{"compound": "hexagonal Na₃As", "space_group": "P6₃/mmc", "method": "r2SCAN", "lowest ω_opt(Γ) (< 0 if imaginary) [1/cm]": 63.01}
{"compound": "WC-type TaC", "observed": "TaC (rock salt, Fm-3m): bulk modulus = 283 GPa (single crystal, from measured single-crystal elastic constants)", "method": "PBE", "bulk modulus B_0 [GPa]": 297}